Calculated properties

Formula	Space group	Case	Method	Remark	Result
WTi5C6	P-1	Cl substituting for C (next to 4 Ti and 2 W), 1 in 18	DFT (r2SCAN)	-	DOS within ~0.4 eV of EF 0.250 states/eV per atom
palladium	Fm-3m, cubic	substitutional silver (AgPd), with 6.25% silver	DFT-PBEsol	doubtful	DOS within ~0.4 eV of EF 1.498 states/eV per atom
W2B	I4/mcm	neutral H interstitial, 24-atom cell	DFT (r2SCAN)	-	DOS within ~0.4 eV of EF 0.482 states/eV per atom
Ag5CuSn2	P2_1/m, monoclinic	-	DFT-PBEsol	doubtful	DOS within ~0.4 eV of EF 0.241 states/eV per atom
InBP2	P3m1, trigonal	substitutional germanium impurity at the indium site (GeIn), site fraction 1/9	MS2	-	DOS within ~0.4 eV of EF 0.161 states/eV per atom
WRuN	P4/nmm, tetragonal	-	revTPSS	-	DOS within ~0.4 eV of EF 0.677 states/eV per atom
Nb3S4	P6_3/m, hexagonal	neutral missing sulfur atom (VS) (6-fold site), periodic cell with 28 atoms	GFN1-xTB (tight binding)	-	DOS within ~0.4 eV of EF 1.154 states/eV per atom
Hf2TiNb3N6	P3m1, trigonal	substitutional oxygen impurity at the nitrogen site (ON) (site 3 of 6), with 16.7% oxygen	DFT (r2SCAN)	-	DOS within ~0.4 eV of EF 0.336 states/eV per atom
PdCrO2	R-3m, rhombohedral	neutral interstitial carbon atom (C_i), periodic cell with 28 atoms	DFT-PBE	not the ground state	DOS within ~0.4 eV of EF 0.341 states/eV per atom; spin polarization near the Fermi level 35.32 %; total spin magnetic moment of the cell 19.73 μ_B; largest on-site spin moment 2.752 μ_B
BeGeAs2	R3m, rhombohedral	substitutional silicon impurity at the germanium site (SiGe), site fraction 1/7	DFT-PBEsol	-	DOS within ~0.4 eV of EF 0.073 states/eV per atom
NaPt3B	P6/mmm, hexagonal	-	DFT (r2SCAN)	-	DOS within ~0.4 eV of EF 0.273 states/eV per atom
ZrTaC2	R-3m, rhombohedral	-	rSCAN	-	DOS within ~0.4 eV of EF 0.266 states/eV per atom